Task: estimate the HSE12s result for the (100) surface of BaAg2Bi2 (P4/nmm) (9.9 Å film).
Answer: calculated bandgap energy 0.00 eV

Task: estimate the MS2 result for Ag4In2SbAsSe8 (Cm).
Answer: calculated bandgap energy 1.24 eV